{"formula": "NbTi3CN3", "sg": "P4mm", "xc": "HSE06", "formation energy [eV/atom]": -1.47}
{"formula": "BiCuLi2", "sg": "F-43m", "xc": "r2SCAN", "electronic DOS in a window of about ±0.2 eV centered on the Fermi energy [states/eV per atom]": 0.008}
{"formula": "Al4InP5", "sg": "Imm2", "case": "+6.75% shear strain between [100] and [001]", "xc": "evGW@r2SCAN", "calculated lowest direct bandgap [eV]": 2.242}
{"formula": "NiCuV", "sg": "P-6m2", "case": "on the lattice of VPtNi", "xc": "HSE06", "remark": "doubtful", "total magnetic moment per atom [μ_B/atom]": 0.26}